Simulation summary

With r2SCAN, we obtain for HfRe2 (10-10) (space group P63/mmc) (4.5 Å thick layer) a work function of 4.13 eV. Calculations on a 2D sheet of HfS2TaTe2 (space group P2/m) (2-layer-thick film) with LDA yield a work function of 4.91 eV. Calculations on Al2Ga (1 0 0) (space group C2/m) (21.1 Å thick layer) with PBEsol yield a work function of 4.13 eV. Calculations on a 2D sheet of ordered Ta0.75Nb0.25S2 (space group P-3m1) (2-layer-thick film) with optB88-vdW yield a work function of 5.46 eV.